Simulation summary

* zinc-blende silicon carbide, B–B defect pair (B_C–B_C), 3C polytype, charge +1, spin 1/2, about Cs symmetry, nucleus: C with 4 Si at 1.89 to 1.90 Å, 2.97 Å from the atom with the most spin: PBEsol on HSE06 geometries (remark: probably depends on the cell's size) ¹³C Fermi contact term a 12.7 MHz, dipolar ¹³C hyperfine coupling constant T (A∥ = a_iso + 2T) 8.50 MHz, net spin within the atom's Voronoi cell 0.082 electrons
* diamond (carbon), C–Ge defect pair (Cᵢ–Ge_C), charge -1, spin 1/2, about Cs symmetry, nucleus: C with 3 C at 1.40 to 1.44 Å and 1 Ge at 1.81 Å, 1.4 Å from the atom with the most spin: HSE06 ¹³C Fermi contact term a -27.9 MHz, dipolar ¹³C hyperfine coupling constant T (A∥ = a_iso + 2T) -1.41 MHz, net spin within the atom's Voronoi cell -0.001 electrons, integrated s spin density inside the atomic PAW sphere -0.004 electrons, net p-electron spin within the atom's projector augmented-wave sphere -0.018 electrons